At the DFT (r2SCAN) level, Al4 Ra1 (No. 139) shows a calculated band gap including spin-orbit coupling of 0.00 eV.

According to r2SCAN+rVV10, In1 Mo3 Te3 (No. 176) has an ε$_2$ at 0.5 eV excluding the intraband (Drude) term of 0.05, an ε$_2$ at 0.75 eV excluding the intraband (Drude) term of 0.88, an ε$_2$ at 1 eV excluding the intraband (Drude) term of 2.8, an ε$_2$ at 1.25 eV excluding the intraband (Drude) term of 4.5, an ε$_2$ at 1.5 eV excluding the intraband (Drude) term of 7.1 and an ε$_2$ at 2 eV excluding the intraband (Drude) term of 18.

At the DFT (r2SCAN) level, monoclinic Gd$_2$MoO$_6$ shows a band gap pressure coefficient of -24.7 meV/GPa, a calculated ∂E$_g$/∂(ln V) of 2.90 eV, a calculated V(∂E$_g$^dir/∂V) of 2.92 eV, a d ln μ/d ln V of the magnetic moment μ of 0.02 and an incompressibility K of 117 GPa.

According to r2SCAN+rVV10, SrYAuSe3 (C2/m) has an Y 4d PDOS per atom integrated over occupied states of 1.8, an Au 5d PDOS per atom integrated over occupied states of 9.7, a normalized first moment of the occupied Au 5d projected density of states about the VBM of -3.98 eV, a Se 4p PDOS per atom integrated over occupied states of 4.9 and a normalized first moment of the occupied Se 4p projected density of states about the VBM of -2.97 eV.

At the DFT (r2SCAN) level, Al5 Ca1 Mg7 (No. 44) shows a DOS at the Fermi level of 0.37 per eV per atom.

At the r2SCAN+U level, Fe1 Mg1 O10 Si4 (No. 130) shows an electron density-of-states effective mass of 11 m_0, an effective density of states for electrons at T = 300 K of 9.5e+20 cm⁻³, a CB1–CB2 separation within the CBM spin channel of 0.00 eV, an exchange splitting between the conduction band minima of the two spin channels of 0.05 eV, a valence-band density-of-states effective mass of 18 m_0 and a valence band effective density of states N$_v$ at 300 K of 1.9e+21 cm⁻³.

According to r2SCAN+rVV10, Am1 Cl6 Cs2 K1 (No. 225) has an absolute local spin moment on Am including SOC of 5.51 μ_B and a net spin magnetic moment including spin–orbit interaction of 5.83 μB per formula unit.

According to r2SCAN+rVV10, Ba1 La2 S4 (No. 62) has a ⟨V$_{Bader}$⟩(Ba) of 26.5 Å3, a ⟨V$_{Bader}$⟩(La) of 21.3 Å3 and a ⟨V$_{Bader}$⟩(S) of 31.2 Å3.

According to DFT (r2SCAN), Pd2 Pt3 Sb2 (No. 12) has a ⟨V$_{Bader}$⟩(Pd) of 16.2 Å3, a ⟨V$_{Bader}$⟩(Pt) of 19.7 Å3 and a ⟨V$_{Bader}$⟩(Sb) of 17.0 Å3.

According to r2SCAN+rVV10, 2H-VSe$_2$ has a m$_h$* (ab plane) of 1.9 m_0 and a hole effective mass along c of 1.7 m_0.

At the r2SCAN shifted to the HSE06 gap level, Cl4 Cu2 Pd1 (No. 87) shows a refractive index in the long-wavelength limit of 2.39, a high-frequency relative permittivity of 5.70, a n at 589 nm of 3.70, a birefringence in the long-wavelength limit of 0.467, a birefringence at 589 nm of 0.650 and a photon energy hν at the 1 per micron onset of direct absorption of 1.99 eV.

According to DFT (r2SCAN), Fe1 Ga2 Mn1 Rh4 (No. 123) has a B$_0$ of 210 GPa.

At the r2SCAN+rVV10 shifted to the HSE06 gap level, SrTa2S6 (C2/m) shows a calculated absorption onset energy minus bandgap of 0.22 eV, a photon energy hν at the 10 per micron onset of direct absorption of 2.48 eV, a direct optical absorption coefficient α at λ = 589 nm of 0.00 per μm and an ideal solar cell efficiency for a 0.5 μm thick absorber with direct absorption only of 16.3 %.

At the DFT (r2SCAN) level, Pd4 Pt1 Zr2 (No. 12) shows an ε$_2$ at 3 eV excluding the intraband (Drude) term of 20 and an ε$_2$ at 5 eV excluding the intraband (Drude) term of 11.

At the r2SCAN+U level, Fe1 Li3 O5 Rh1 (No. 2) shows a valence-band separation E$_{v1}$ − E$_{v2}$ within the VBM spin channel of 0.00 eV.

According to DFT (r2SCAN), Ca2 Si1 Zn1 (No. 11) has an elastic modulus c$_{44}$ of 44.6 GPa, an elastic modulus c$_{55}$ of 28.4 GPa, an elastic modulus c$_{66}$ of 44.8 GPa, an elastic modulus c$_{15}$ of -1.1 GPa, an elastic modulus c$_{25}$ of -1.8 GPa and an elastic modulus c$_{35}$ of 8.6 GPa.